DFT results

Compound; Symmetry; Case; Theory; Remark; Result
V7Co; I4/mmm; (100) surface, 8.2 Å film; r2SCAN; -; DOS within ~0.2 eV of EF 1.076 states/eV per atom
Mo3Nb2Ta; Amm2, #38; (010) face, 8.0 Å film; PBEsol; -; work function φ 3.91 eV
MgSO4; Pmn21, #31; neutral O vacancy defect (VO) (site 1 of 3), 24-atom cell, from the pure elements; r2SCAN+D3(BJ)-ATM; -; defect formation energy 3.02 eV
Sn2Al3CoY3; P-62m, #189; (10-10) face, 6.2 Å film; HSE06; doubtful: it includes the strain energy of another functional's geometry; surface energy σ 1.14 J/m²
Pd4Ti3; I4/mmm, #139; (101) face, 9.6 Å film; MS-PBEl; doubtful: it includes the strain energy of another functional's geometry; surface energy σ 1.97 J/m²
Cs2AsBr5; I4mm, #107; Ba-for-Cs substitution (BaCs), 1 in 8; PBEsol; -; substitution energy -0.61 eV
VPd; Pnma; (110) surface, 3.9 Å film; HISS; -; work function φ 4.35 eV
CsRbTeF6; P3; neutral F interstitial, 27-atom cell; r2SCAN; -; "total spin magnetic moment of the cell 1 Bohr magnetons; largest local magnetic moment (spin contribution) 0.189 Bohr magnetons"